Simulation summary

r2SCAN run on Ba1 Pt2 Zn3 (Cmcm, orthorhombic) finished: states at the Fermi level = 0.42 per eV per atom
r²SCAN+SOC run on Cl6 K5 Tl1 (C2/m, monoclinic) finished: r2SCAN gap with the coupling = 4.57 eV